DFT (PBEsol) predicts that a (010) surface slab of Bi<sub>5</sub>Sb<sub>7</sub> (bismuth antimonide) (t<sub>film</sub> ≈ 13 Å, surface ∥ parent {11-20}_hex) has an electron affinity χ of 4.23 eV.

r2SCAN meta-GGA gives RuNi [P3m1] a density of states within about 0.2 eV of the Fermi energy of 1.197 states/eV per atom.

PBEsol+SOC predicts that the Sc-Nb-Co compound ScNbCo<sub>2</sub> [P4/mmm] has a net magnetic moment μ of 0.38 μ_B/atom.

HSE06 hybrid DFT gives the (110) surface of Pt3Ag5 [P4/mmm] (4.0 Å film) a work function φ of 4.98 eV.

optB88-vdW predicts that a Br<sub>Te</sub> center in GaSiTe<sub>4</sub> [I-4] (substituted fraction x = 1/20) has a density of states within about 0.4 eV of the Fermi energy of 0.589 states/eV per atom.

BEEF-vdW gives a (11-20) surface slab of PtFeO<sub>2</sub> (platinum iron oxide) (slab thickness of about 8 Å, surface indexed in the ordered cell) a work function φ of 4.84 eV.

r2SCAN meta-GGA gives the (110) facet of La-Ir-Al compound LaIr<sub>2</sub>Al<sub>3</sub> [Cmcm] (6.2-Å-thick slab) a mean nearest-neighbour distance of 2.562 Å, a film thickness t from the outermost nuclear positions of 5.897 Å and a minimum interatomic distance of 2.442 Å.

BEEF-vdW predicts that a neutral Nb<sub>i</sub> center in Sr<sub>3</sub>Nb<sub>2</sub>O<sub>7</sub> (strontium niobium oxide) [I4/mmm] (supercell size: 24 atoms) has a density of states within about 0.4 eV of the Fermi energy of 0.433 states/eV per atom.

TASK predicts that the (11-20) facet of Mg<sub>2</sub>Pb<sub>3</sub>S<sub>3</sub>Se<sub>2</sub> [R3m] (6.0-Å-thick slab) has a calculated E<sub>g</sub> (direct) of 1.231 eV.

DFT (PBEsol) predicts that the (11-20) surface of PbSnTe2 [R3m] (6.6 Å film) has an electron affinity χ of 4.09 eV.

HSE06 hybrid DFT predicts that AcScO3 [Imma] has a calculated largest spacing between adjacent energy levels near the Fermi level of 5.771 eV and a calculated highest occupied to lowest unoccupied eigenvalue gap of 5.771 eV.

HSE06 hybrid DFT predicts that a neutral Ti<sub>Au</sub> center in Ti-Au-Sn compound TiAu<sub>2</sub>Sn [P4/mmm] (32 atoms per supercell, pure elements as reference) (remark: doubtful: it includes the strain energy of another functional's geometry) has a defect formation energy of -0.56 eV.

SCAN+rVV10 gives CaPdBN [P4/nmm] (remark: doubtful: it includes the strain energy of another functional's geometry) a formation energy per atom of -1.12 eV atom⁻¹.

HSE06 hybrid DFT predicts that Mg<sub>2</sub>CuGaSe<sub>4</sub> (magnesium copper gallium selenide) [I-42m] has a length of lattice vector a of 5.809 Å and a unit cell dimension c of 11.51 Å.

HSE06 hybrid DFT predicts that a neutral Mg vacancy (next to 12 Mg) in Mg14NbBi [P-6m2] (48-atom cell) has a density of states within about 0.4 eV of the Fermi energy of 0.403 states/eV per atom.

DFT (PBEsol) predicts that AgHg<sub>2</sub>BSe<sub>4</sub> [I-4] has a volume per atom of 23.6 Å³ per atom.